Crystal; Symmetry; Case; Method; Remark; Result
intermetallic V6RhCu; Pm-3; neutral interstitial carbon atom, 32-atom supercell; HSE12s; -; density of states within about 0.4 eV of the Fermi level 0.744 states/eV per atom
BaScAuSe3; P21/m; (010) surface, 8.1 Å film; r2SCAN+SOC; -; electron affinity 3.06 eV
Lu2Ir2O7 (lutetium iridium oxide); Fd-3m; sulfur replacing oxygen (next to 4 Lu), 1/28 substitution; r2SCAN+D3(BJ); -; substitution energy 5.49 eV
intermetallic YPd6Cu6; C2/m; indium replacing palladium (site 3 of 3), 1/12 substitution; HSE06; -; density of states within about 0.4 eV of the Fermi level 0.268 states/eV per atom
CaRh2Ge2 (calcium rhodium germanide); P4/nmm; (100) face, 8.4 Å slab; LDA; doubtful: it includes the strain energy of another functional's geometry; surface energy 1.41 J/m²
intermetallic Y3RuAl3Sn2(10-10) surface; P-62m; 18.6 Å slab; r2SCAN+SOC; doubtful: it includes the strain energy of another functional's geometry; surface energy 1.16 J/m²
intermetallic V3W6Cr2; C2/m; -; PBEsol; -; elastic Debye temperature 397.8 K
ordered V2Al0.25Ga0.75; Immm; -; PBEsol; -; theoretical band gap 0.00 eV